crystal & symmetry & functional & compression modulus [GPa] \\
\hline
GaAl5Te9 & Cm & r²SCAN & 26 \\
Gd3Si2B2 & Immm & r²SCAN & 103 \\
cubic perovskite CsCdBr3 & Pm-3m & r2SCAN+rVV10 & 32 \\
Lu3VO7 & C2/m & r²SCAN & 119 \\
Hf2Si3 & I-4m2 & r2SCAN+rVV10 & 147 \\
Mn2Al3Ge & C2 & r²SCAN & 86 \\
Pd2AgSi3Sb2P6 & I-42m & PBEsol & 97 \\
Si(SeO3)2 & Pa-3 & r2SCAN+rVV10 & 78 \\